DFT results

Rh2Te2IBr (Cm, No. 8) | r2SCAN+rVV10 | exfoliation energy: 18.1 meV/Å² | exfoliation energy: 79 meV atom⁻¹ | exfoliation energy for a more favorable stacking order: 18.4 meV/Å²
trigonal yttrium oxyfluoride, neutral vacant oxygen site (VO), O-rich growth conditions | r2SCAN meta-GGA | formation energy before relaxation: 7.25 eV | Δμ_tot: 0.0 μB
β-TaON (P21/c), N on O's site | r2SCAN with HSE06 band edges (remark: further charges may be stable) | FWHM at 300 K of the luminescence from electron capture by a centre of charge 0: 0.48 eV
MnMg4Te4Se (I-4, No. 82), (110) face, a half layer of Mg termination above Te, from the bulk band edges | r2SCAN+rVV10 | valence band maximum below the vacuum level: 6.00 eV
Co0.75Fe0.25Sn2 (I4/mcm, No. 140), randomly mixed alloy | r2SCAN meta-GGA | heat of mixing: 5.2 meV atom⁻¹ | interaction parameter Ω: 0.084 eV per shared site | mass per unit volume: 8.84 g/cm3 | relative volume of mixing ΔV_mix/V_Vegard: 0.5 %
cadmium diarsenide (I4_122, No. 98), (110) face, a half layer of Cd termination above 2 As | r2SCAN+rVV10 | surface energy: 0.74 J/m^2
Zn2SrBaO2Se2 (P3m1, No. 156), lithium substituting for zinc (LiZn), defect on 1c at 2/3, 1/3, 0.77, in the growth limit where it forms most readily | r2SCAN with HSE06 band edges (remark: further charges may be stable) | defect formation energy at the valence band maximum (q = 0): 1.14 eV | defect formation energy at the valence band maximum (q = -1): 1.81 eV
w-aluminum nitride, defect pair of carbon substituting for nitrogen and calcium substituting for aluminum (CN–CaAl) | HSE06 hybrid DFT (remark: shallow levels aren't counted) | lowest stable charge state: -2 e
cubic yttria (Ia-3, No. 206), lithium substituting for yttrium (LiY), Wyckoff site 8a, x = 0, y = 0, z = 0 | DD-RSH-CAM | transition level ε(+2/+3) measured from the VBM: 1.59 eV | transition level ε(+2/+3) measured down from the CBM: 5.47 eV | transition level ε(+1/+2) measured from the VBM: 2.13 eV | transition level ε(+1/+2) measured down from the CBM: 4.93 eV | transition level ε(-2/-1) measured from the VBM: 2.66 eV | transition level ε(-2/-1) measured down from the CBM: 4.40 eV
α-aluminum oxide (R-3c, No. 167), defect pair of chlorine substituting for oxygen and zirconium substituting for aluminum (ClO–ZrAl) | r2SCAN meta-GGA (remark: Cl_O–Zr_Al(-1) has rearranged away from the named sites; the host may rearrange around Cl_O–Zr_Al(-1); Cl_O–Zr_Al(-2) has rearranged away from the named sites; the host may rearrange around Cl_O–Zr_Al(-2)) | transition level ε(-2/-1) measured from the VBM: 7.20 eV
GaCuRhCa2 (Imm2, No. 44), (011) face, Ca termination above Cu | r2SCAN meta-GGA | work function Φ: 2.88 eV
zinc blende magnesium sulphide, vacant sulfur site (VS) | r2SCAN with HSE06 band edges | zero-phonon transition energy for electron capture by the q = +2 defect: 2.29 eV | E_rel (e⁻ capture at q = +2): 1.13 eV | avg. phonon energy (e⁻ capture at q = +2): 22 meV | lower-bound estimate of the Huang–Rhys parameter S for electron trapping in charge state +2: 50.2 | classical electron capture barrier ΔE_b (initial charge +2): 0.30 eV | PL band maximum ħω_max for radiative capture of a CBM electron in charge state +2: 1.16 eV
La0.75Sc0.25Pd3 (Pm-3m, No. 221), randomly mixed alloy | r2SCAN meta-GGA | average Sc–Pd bond length: 2.86 Å | average La–Pd bond length: 2.96 Å
alpha-quartz SiO2 (P3221), F on O's site next to interstitial F | r2SCAN meta-GGA (remark: F_i can rearrange into a lower defect) | pair binding energy for F_O^{+1} + F_i^{-1} ⇌ (F_O–F_i)^{0} (energy cost of separating the pair): 3.14 eV | pair binding energy for F_O^{-1} + F_i^{-1} ⇌ (F_O–F_i)^{-2} (energy cost of separating the pair): -0.60 eV
ZnMg3Se4 (P-43m, No. 215), (211) face, a half layer of Mg2Se2 termination above MgZnSe2, from the bulk band edges | r2SCAN+rVV10 | electron affinity: 4.16 eV
Na3As-type sodium phosphide, (10-11) face, Na termination above 2 Na, from the bulk band edges | r2SCAN meta-GGA | electron affinity: 1.67 eV